{"formula": "YZr₂Ga₉", "sg": "P4/mmm", "case": "Nb dopant on a Zr site (Nb_Zr), 1 in 4", "xc": "r²SCAN", "a-axis length [Å]": 4.132, "c lattice constant [Å]": 12.33, "mean distance between the dopant and its 12 nearest neighbours [Å]": 2.872, "atomic volume change ΔΩ/Ω_0 [%]": -1.059}
{"formula": "TaMo2B2", "sg": "P4/mbm", "case": "C substituting for B, 1 in 12", "xc": "r²SCAN", "a-axis length [Å]": 6.087, "c lattice constant [Å]": 3.175, "average nearest-neighbor distance at the doped site [Å]": 1.887, "atomic volume change ΔΩ/Ω_0 [%]": -0.427}
{"formula": "W2MoCrN4", "sg": "P-62m", "xc": "GGA-PBEsol", "a-axis length [Å]": 4.831, "c lattice constant [Å]": 11.19, "ρ_calc [g/cm^3]": 12.59, "mean distance to the closest neighbouring atom [Å]": 2.092, "average bond length from N to its 6 closest atoms [Å]": 2.134}
{"formula": "Al₈PAs₅Sb₂", "sg": "Pm", "xc": "r²SCAN", "a-axis length [Å]": 9.988, "b [Å]": 4.086, "c lattice constant [Å]": 10.01}
{"formula": "LiCaSb", "sg": "Pnma", "case": "Mg dopant on a Li site (Mg_Li), 1 in 8", "xc": "r²SCAN", "a-axis length [Å]": 7.626, "b [Å]": 4.657, "c lattice constant [Å]": 8.412, "mean distance between the dopant and its 4 nearest neighbours [Å]": 2.876, "atomic volume change ΔΩ/Ω_0 [%]": 0.981}
{"formula": "CoCuAl₄", "sg": "P3m1", "case": "Ga dopant on an Al site (Ga_Al) (next to 9 Al and 3 Cu), 1 in 16", "xc": "r²SCAN", "a-axis length [Å]": 2.758, "c lattice constant [Å]": 12.56, "mean distance between the dopant and its 12 nearest neighbours [Å]": 2.738, "atomic volume change ΔΩ/Ω_0 [%]": 0.044}
{"formula": "β-InSe", "case": "B dopant on a Se site (B_Se), 1 in 16", "xc": "r2SCAN+rVV10", "a-axis length [Å]": 4.015, "c lattice constant [Å]": 16.82, "mean distance between the dopant and its 3 nearest neighbours [Å]": 2.272, "atomic volume change ΔΩ/Ω_0 [%]": -1.184}
{"formula": "delafossite AgAlO₂", "sg": "R3̄m", "case": "Zn dopant on an Al site (Zn_Al), 1 in 7", "xc": "r²SCAN", "a-axis length [Å]": 2.909, "c lattice constant [Å]": 18.27, "mean distance between the dopant and its 6 nearest neighbours [Å]": 2.062, "atomic volume change ΔΩ/Ω_0 [%]": 1.322}
{"formula": "PbSnSSe", "sg": "Cm", "case": "As dopant on a Se site (As_Se) (next to 2 Pb and 3 Sn), 1 in 6", "xc": "r2SCAN+rVV10", "a-axis length [Å]": 14.49, "b [Å]": 4.108, "c lattice constant [Å]": 8.743, "mean distance between the dopant and its 5 nearest neighbours [Å]": 2.916, "atomic volume change ΔΩ/Ω_0 [%]": -1.064}
{"formula": "Na₂ZnSnTe₄", "sg": "I4̄", "case": "Cd dopant on a Zn site (Cd_Zn), 1 in 4", "xc": "r²SCAN", "a-axis length [Å]": 7.233, "c lattice constant [Å]": 11.15, "mean distance between the dopant and its 4 nearest neighbours [Å]": 2.828, "atomic volume change ΔΩ/Ω_0 [%]": 1.506}
{"formula": "Ba₃SrO₄", "sg": "Cmmm", "case": "S dopant on an O site (S_O) (next to 4 Ba and 2 Sr), 6.25% S", "xc": "HSE", "a-axis length [Å]": 7.784, "b [Å]": 11.04, "c lattice constant [Å]": 3.881, "mean distance between the dopant and its 6 nearest neighbours [Å]": 2.947, "atomic volume change ΔΩ/Ω_0 [%]": 3.349}
{"formula": "Cd₂Hg₂S₃Te", "sg": "Pm", "case": "Cu dopant on a Hg site (Cu_Hg) (next to 3 S and 1 Te), 1 in 8", "xc": "r²SCAN", "a-axis length [Å]": 7.034, "b [Å]": 4.192, "c lattice constant [Å]": 7.392, "mean distance between the dopant and its 4 nearest neighbours [Å]": 2.400, "atomic volume change ΔΩ/Ω_0 [%]": -2.823}
{"formula": "Zr₁₇ZnO₁₈", "sg": "R3", "xc": "r²SCAN", "a-axis length [Å]": 9.171, "c lattice constant [Å]": 19.10}
{"formula": "ZrSn₄S₁₀", "case": "ultrathin sheet", "xc": "r²SCAN", "a-axis length [Å]": 3.672, "b [Å]": 16.08, "geometric thickness (center to center of the outermost atoms) [Å]": 3.001}
{"formula": "CaSO4", "sg": "P6422", "case": "Mg substituting for Ca, 1 in 6", "xc": "r²SCAN", "a-axis length [Å]": 6.931, "c lattice constant [Å]": 6.266, "mean distance between the dopant and its 8 nearest neighbours [Å]": 2.413, "atomic volume change ΔΩ/Ω_0 [%]": -2.589}
{"formula": "Zr₂Zn₃", "sg": "P4/mbm", "xc": "r²SCAN", "a-axis length [Å]": 6.516, "c lattice constant [Å]": 4.186, "ρ_calc [g/cm^3]": 7.074, "mean distance to the closest neighbouring atom [Å]": 2.598, "shortest interatomic distance [Å]": 2.461}